Crystal  Case  Functional  Remark  Change in spin moment of the ferromagnetic slab upon adsorption [μB per molecule]
(111) face of bare nickel  ordered monolayer of the phosphonic acid C11H23O3P (R-PO(OH)2 → RPO3H* + ½ H2, R = undec-10-enyl), 4.81 × 10¹⁴ molecules/cm², 1 per cell  rev-vdW-DF2  not checked against measurements; uncertain by about 0.2 μB  0.2